First-principles data

Task: estimate the ωB97M-V//ωB97X-D3(BJ) result for the gas-phase dissociative ionization e⁻ + PH2(hmds) → PH(hmds) + H⁺ + 2 e⁻ (hmds: bis(trimethylsilyl)amido) (remark: not checked against measurements).
Answer: thermochemical threshold energy at 0 K 16.63 eV

Task: estimate the B2GP-PLYP-D3(BJ)//ωB97X-D3(BJ) result for the formation of Cl⁻ and neutral WOCl3(thf) by DEA to WOCl4(thf) in the gas phase (thf: tetrahydrofuran) (remark: not checked against measurements).
Answer: thermochemical threshold energy at 0 K -0.78 eV

Task: estimate the ωB97M-V//ωB97X-D3(BJ) result for the gas-phase dissociative ionization e⁻ + Te(NMe2)(OH) → Te(OH) + NMe2⁺ (rearranged) + 2 e⁻ (remark: not checked against measurements).
Answer: thermochemical threshold energy at 0 K 7.69 eV

Task: estimate the ωB97M-V//ωB97X-D3(BJ) result for the reaction Cr(CO)4(PF3)(g) + e⁻ → Cr(CO)4(g) + PF3⁺(g) + 2e⁻ (remark: not checked against measurements).
Answer: thermochemical threshold energy at 0 K 12.89 eV

Task: estimate the r2SCAN-D4//ωB97X-D3(BJ) result for the gas-phase dissociative electron attachment e⁻ + LaPhCl2 → LaPhCl⁻ (rearranged) + Cl (remark: not checked against measurements).
Answer: thermochemical threshold energy at 0 K 4.36 eV

Task: estimate the CCSD(T)//ωB97X-D3(BJ) result for the gas-phase dissociative ionization e⁻ + FeCp(CO) → Fe(CO)⁺ + Cp + 2 e⁻ (remark: not checked against measurements; a large triples correction).
Answer: thermochemical threshold energy at 0 K 11.10 eV

Task: estimate the CCSD(T)//ωB97X-D3(BJ) result for dissociative electron attachment to gas-phase C2F5CH2OH yielding CF3CF2CH2O⁻ + H (parent molecule: 2,2,3,3,3-pentafluoro-1-propanol) (remark: not checked against measurements).
Answer: thermochemical threshold energy at 0 K 1.87 eV

Task: estimate the PBE0-D3(BJ)//ωB97X-D3(BJ) result for the gas-phase dissociative ionization e⁻ + SeCl(OSiMe3) → SeCl⁺ + OSiMe3 + 2 e⁻ (remark: not checked against measurements).
Answer: thermochemical threshold energy at 0 K 12.04 eV

Q: What does r2SCAN-D4//ωB97X-D3(BJ) give for the gas-phase dissociative ionization e⁻ + MnCp(CO)(NCMe) → MnCp(CO)⁺ + MeCN + 2 e⁻ (NCMe: acetonitrile) (remark: not checked against measurements; a ground state's spin is unsure)?
A: The thermochemical threshold energy at 0 K is 7.46 eV.

Q: What does PBE0-D3(BJ)//ωB97X-D3(BJ) give for the gas-phase ion-pair formation e⁻ + Co(CO)2(NO)(PMe3) → Co(CO)2(PMe3)⁺ + NO⁻ + e⁻ (remark: not checked against measurements)?
A: The thermochemical threshold energy at 0 K is 7.82 eV.

Q: What does B2GP-PLYP-D3(BJ)//ωB97X-D3(BJ) give for the gas-phase dissociative electron attachment e⁻ + InCl2(hfac) → InCl2⁻ + hfac (hfac: hexafluoroacetylacetonato) (remark: not checked against measurements)?
A: The thermochemical threshold energy at 0 K is 0.62 eV.

Task: estimate the ωB97M-V//ωB97X-D3(BJ) result for the gas-phase ion-pair formation e⁻ + Hf(vinyl)(NMe2)3 → Hf(NMe2)3⁺ + C2H3⁻ + e⁻ (remark: not checked against measurements).
Answer: thermochemical threshold energy at 0 K 8.50 eV

Q: What does B2GP-PLYP-D3(BJ)//ωB97X-D3(BJ) give for the gas-phase ion-pair formation e⁻ + Mg(OH)(hfac) → Mg(hfac)⁺ + OH⁻ + e⁻ (hfac: hexafluoroacetylacetonato) (remark: not checked against measurements)?
A: The thermochemical threshold energy at 0 K is 9.84 eV.

Q: What does CCSD(T)//ωB97X-D3(BJ) give for the gas-phase ion-pair formation e⁻ + Hnacnac → CH3NC(CH3)CHC(CH3)NH⁺ (rearranged) + CH3⁻ + e⁻ (parent molecule: N,N'-dimethyl-2,4-pentanediimine (enamine)) (remark: not checked against measurements)?
A: The thermochemical threshold energy at 0 K is 7.83 eV.

Task: estimate the ωB97M-V//ωB97X-D3(BJ) result for the gas-phase dissociative ionization e⁻ + Zn(dmp)2 → Zn(dmp) + dmp⁺ (rearranged) + 2 e⁻ (dmp: 3-dimethylaminopropyl) (remark: not checked against measurements).
Answer: thermochemical threshold energy at 0 K 8.33 eV

Task: estimate the r2SCAN-D4//ωB97X-D3(BJ) result for the gas-phase dissociative electron attachment e⁻ + ScCp2(SiH3) → ScCp2 + SiH3⁻ (remark: not checked against measurements).
Answer: thermochemical threshold energy at 0 K 1.07 eV

Task: estimate the CCSD(T)//ωB97X-D3(BJ) result for the gas-phase dissociative electron attachment e⁻ + C2F5CH=CH2 → C2F5 + C2H3⁻ (parent molecule: 3,3,4,4,4-pentafluoro-1-butene) (remark: not checked against measurements).
Answer: thermochemical threshold energy at 0 K 3.90 eV

Task: estimate the r2SCAN-D4//ωB97X-D3(BJ) result for the gas-phase ion-pair formation e⁻ + GaMe3(py) → GaMe3⁻ + pyridine⁺ + e⁻ (py: pyridine) (remark: not checked against measurements).
Answer: thermochemical threshold energy at 0 K 9.68 eV

Task: estimate the r2SCAN-D4//ωB97X-D3(BJ) result for the gas-phase dissociative ionization e⁻ + Hf(NMe2)3(SMe) → Hf(NMe2)2(SMe) + NMe2⁺ (rearranged) + 2 e⁻ (remark: not checked against measurements).
Answer: thermochemical threshold energy at 0 K 9.93 eV

Task: estimate the ωB97M-V//ωB97X-D3(BJ) result for the gas-phase dissociative ionization e⁻ + Te(OH)(OtBu) → Te(OtBu) + OH⁺ + 2 e⁻ (remark: not checked against measurements).
Answer: thermochemical threshold energy at 0 K 15.81 eV

Q: What does CCSD(T)//ωB97X-D3(BJ) give for the gas-phase dissociative electron attachment e⁻ + ZnMe(SiMe3) → ZnMe⁻ + SiMe3 (remark: not checked against measurements)?
A: The thermochemical threshold energy at 0 K is 2.16 eV.

Q: What does CCSD(T)//ωB97X-D3(BJ) give for the gas-phase ion-pair formation e⁻ + InCl2(NMe3) → InCl(NMe3)⁺ + Cl⁻ + e⁻ (remark: not checked against measurements)?
A: The thermochemical threshold energy at 0 K is 6.66 eV.

Q: What does ωB97M-V//ωB97X-D3(BJ) give for the gas-phase dissociative electron attachment e⁻ + S(NHMe)(NEtMe) → S(NEtMe) + NHMe⁻ (remark: not checked against measurements)?
A: The thermochemical threshold energy at 0 K is 1.87 eV.

Task: estimate the r2SCAN-D4//ωB97X-D3(BJ) result for the gas-phase dissociative ionization e⁻ + Co(C2Me2)(CO)2(NO) → Co(C2Me2)(CO)2⁺ + NO + 2 e⁻ (C2Me2: 2-butyne) (remark: not checked against measurements).
Answer: thermochemical threshold energy at 0 K 9.00 eV

Q: What does PBE0-D3(BJ)//ωB97X-D3(BJ) give for the gas-phase ion-pair formation e⁻ + SiBr(NMe2) → SiBr⁻ + NMe2⁺ (rearranged) + e⁻ (remark: not checked against measurements)?
A: The thermochemical threshold energy at 0 K is 8.32 eV.

Q: What does ωB97M-V//ωB97X-D3(BJ) give for the gas-phase dissociative ionization e⁻ + BMe2(CH2Ph) → BMe(CH2Ph)⁺ (rearranged) + CH3 + 2 e⁻ (remark: not checked against measurements)?
A: The thermochemical threshold energy at 0 K is 10.04 eV.

Q: What does PBE0-D3(BJ)//ωB97X-D3(BJ) give for the gas-phase dissociative ionization e⁻ + Hf(EtCp)(NMe2)3 → Hf(EtCp)(NMe2)2 + NMe2⁺ (rearranged) + 2 e⁻ (remark: not checked against measurements)?
A: The thermochemical threshold energy at 0 K is 9.59 eV.

Q: What does r2SCAN-D4//ωB97X-D3(BJ) give for the gas-phase ion-pair formation e⁻ + YCl3(py) → YCl2(py)⁺ (rearranged) + Cl⁻ + e⁻ (py: pyridine) (remark: not checked against measurements)?
A: The thermochemical threshold energy at 0 K is 7.26 eV.

Q: What does CCSD(T)//ωB97X-D3(BJ) give for the gas-phase dissociative electron attachment e⁻ + Co(CO)(NO)(NCMe) → Co(CO)(NO)⁻ + MeCN (NCMe: acetonitrile) (remark: not checked against measurements; some of this molecule's thresholds have a large triples correction)?
A: The thermochemical threshold energy at 0 K is -0.12 eV.

Q: What does PBE0-D3(BJ)//ωB97X-D3(BJ) give for the gas-phase dissociative electron attachment e⁻ + TeMe(OSiMe3) → TeMe + OSiMe3⁻ (remark: not checked against measurements)?
A: The thermochemical threshold energy at 0 K is -0.09 eV.

Task: estimate the B2GP-PLYP-D3(BJ)//ωB97X-D3(BJ) result for the gas-phase dissociative ionization e⁻ + TaCl3(OiPr)2 → TaCl3(OiPr)⁺ + OiPr + 2 e⁻ (remark: not checked against measurements).
Answer: thermochemical threshold energy at 0 K 10.66 eV

Q: What does ωB97M-V//ωB97X-D3(BJ) give for the gas-phase dissociative electron attachment e⁻ + Hf(SiH3)(NMe2)3 → Hf(NMe2)3⁻ + SiH3 (remark: not checked against measurements)?
A: The thermochemical threshold energy at 0 K is 3.09 eV.